Q: What does PET-OMat-S (machine-learned potential) give for the (100) surface of MoPtNi2 [I4/mmm] (5.6 Å film)?
A: The surface energy is 2.44 J/m2.

Task: estimate the PBEsol result for Ba3Nb2CrO9 [P-3m1].
Answer: volume 13.0 Å³/atom